First-principles data

ordered Cd0.6Hg0.4Se in I-4m2, uniaxially strained by +1% along [100] | Stillinger-Weber (force field) (remark: without LO-TO splitting) | ω_max(Γ) 255 cm⁻¹
CoPdW in Cmcm | DFT-PBEsol (remark: without LO-TO splitting) | ω_max(Γ) 287 cm⁻¹